| Crystal | System | Functional | ¹⁴N isotropic hyperfine coupling constant [MHz] | Axial part b of the ¹⁴N hyperfine interaction (A∥ = a_iso + 2b) [MHz] | e²Qq/h (¹⁴N) [MHz] | Integrated spin magnetization in the atom's Voronoi volume [electrons] | l = 1 component of the spin population in the atom's PAW sphere [electrons] |
|---|---|---|---|---|---|---|---|
| w-AlN | Fe(Al) defect, charge 0, spin 5/2, about C3v symmetry, nucleus: N with 4 Al at 1.89 to 1.90 Å, 3.07 Å from the atom with the most spin | HSE06 | 0.08 | 0.24 | 0.03 | 0.008 | 0.005 |